First-principles data

formula  system  method  remark  site-projected s spin magnetisation (PAW sphere) [electrons]  p-electron spin moment of the atom within its PAW sphere [electrons]  l = 2 spin population in the atom's PAW augmentation sphere [electrons]
amorphous InGaZnO$_4$ with a low mass density of 5.24 g cm⁻³  Ga atom (neighbours O at 1.87, 1.90, 1.92, 1.93 and 1.98 Å; nearest metal Ga at 2.70 Å; 4.94 Å from the defect) at an O vacancy (charge +1; the missing O was bonded to 1 In, 1 Ga and 1 Zn; nearest metals In at 2.3 Å, Zn at 2.6 Å, Zn at 2.8 Å, Ga at 2.9 Å and In at 3.1 Å)  HSE06 on r²SCAN geometries  a learned potential made the glass; it may ionize in a larger cell; this form is never the stable one in HSE06  0.005  0.004  0.001